First-principles data

compound	case	functional	remark	ΔE vs. AbC AcB stacking [meV per unit cell]	interlayer gap Δz between the interfacial atomic planes [angstrom]	electrostatic potential of the top vacuum region relative to the bottom one [mV]
a bilayer of ZrSSe (S-Zr-Se from the bottom) on ZrS2 midway between AbC AcB and AbC BaC stacking	sites lettered from the bottom, anions in capitals, strained to a common lattice	LDA	not checked against measurements	9.18	2.934	-38.4